Compound, Case, Theory, Remark, Initial-state ΔBE(O 1s) vs. the O mean in the defect-free film [eV], Change in the atom's initial-state O 1s binding energy on introducing the defect [eV]
In-Ga-O in the amorphous phase (In:Ga at. ratio 1:5), "O atom (bonded to 3 Ga; 2.39 Å from the defect) at interstitial H (charge +1; as a hydroxyl; nearest metals Ga at 2.4 Å, Ga at 2.5 Å, Ga at 2.6 Å, Ga at 2.8 Å and Ga at 3.1 Å)", r²SCAN, "not checked against measurements; a learned potential made the glass; includes a lasting rearrangement of the glass; without the cell's charged background, about 0.2 eV higher per unit of positive charge; with the core hole its sign may differ", 0.12, -0.03
Ga-Zn-O in the amorphous phase (Ga:Zn at. ratio 1:1), "O atom (bonded to 2 Ga and 1 Zn; 3.72 Å from the defect) at interstitial H (charge +1; as a hydroxyl; nearest metals Ga at 2.4 Å, Zn at 2.6 Å, Ga at 3.2 Å, Zn at 3.4 Å and Zn at 3.6 Å)", r²SCAN, "not checked against measurements; a learned potential made the glass; includes a lasting rearrangement of the glass; without the cell's charged background, about 0.2 eV higher per unit of positive charge; with the core hole its sign may differ", 0.33, 0.11
In-Ga-O in the amorphous phase (In:Ga at. ratio 3:1), "O atom (bonded to 4 In; 3.71 Å from the defect) at interstitial H (charge +1; as a hydroxyl; nearest metals In at 2.6 Å, In at 2.6 Å, In at 2.6 Å, In at 2.8 Å and In at 3.2 Å)", r²SCAN, "not checked against measurements; a learned potential made the glass; includes a lasting rearrangement of the glass; without the cell's charged background, about 0.2 eV higher per unit of positive charge; with the core hole its sign may differ", 0.00, 0.12
In-Zn-O in the amorphous phase (In:Zn at. ratio 1:2), "O atom (bonded to 2 In and 2 Zn; 2.77 Å from the defect) at interstitial H (charge +1; as a hydroxyl; nearest metals Zn at 2.4 Å, Zn at 2.5 Å, Zn at 2.5 Å, In at 2.6 Å and Zn at 2.6 Å)", r²SCAN, "not checked against measurements; a learned potential made the glass; without the cell's charged background, about 0.2 eV higher per unit of positive charge; with the core hole its sign may differ", 0.05, 0.05
a-InGaZnO (In:Ga:Zn = 2:3:1), "O atom (bonded to 1 In and 2 Ga; 3.67 Å from the defect) at an O vacancy (charge 0; the missing O was bonded to 2 In and 2 Ga; nearest metals In at 1.9 Å, Ga at 1.9 Å, Ga at 2.4 Å, In at 2.4 Å and In at 3.6 Å)", r²SCAN, not checked against measurements; a learned potential made the glass; with the core hole its sign may differ, 0.16, -0.02
amorphous In-Ga-Zn oxide (In:Ga:Zn = 1:4:1), "O atom (bonded to 2 Ga and 2 Zn; 2.92 Å from the defect) at an O vacancy holding two H (charge +2; as one H on metal and a hydroxyl; the missing O was bonded to 3 Ga and 1 Zn; nearest metals Ga at 1.8 Å, Ga at 2.0 Å, Ga at 2.4 Å, Zn at 2.7 Å and Ga at 3.5 Å)", r²SCAN, "not checked against measurements; a learned potential made the glass; without the cell's charged background, about 0.2 eV higher per unit of positive charge; with the core hole its sign may differ", -0.04, -0.25
Ga-Zn-O in the amorphous phase (Ga:Zn at. ratio 5:1), "O atom (bonded to 3 Ga; 2.94 Å from the defect) at an O vacancy holding two H (charge 0; as two H on metals; the missing O was bonded to 3 Ga; nearest metals Ga at 1.7 Å, Ga at 1.9 Å, Ga at 2.3 Å, Ga at 3.3 Å and Ga at 3.4 Å)", r²SCAN, not checked against measurements; a learned potential made the glass; with the core hole its sign may differ, -0.13, -0.03
a-InGaZnO (In:Ga:Zn = 10:1:1), "O atom (bonded to 3 In and 1 Ga; 3.25 Å from the defect) at an O vacancy (charge +2; the missing O was bonded to 2 In and 1 Ga; nearest metals Ga at 1.3 Å, In at 2.4 Å, In at 2.5 Å, Zn at 2.9 Å and In at 3.3 Å)", r²SCAN, "not checked against measurements; a learned potential made the glass; includes a lasting rearrangement of the glass; without the cell's charged background, about 0.2 eV higher per unit of positive charge; with the core hole its sign may differ", -0.29, -0.47